First-principles data

formula; symmetry; case; functional; mean distance from B to 4 Si neighbours (for the defect's B, 64-site cell, one k-point) [Å]
diamond cubic Si; Fd-3m; B on Si's site next to interstitial Fe, charge +1, Cs but nearly C3v symmetry; PBEsol at r²SCAN's lattice; 2.112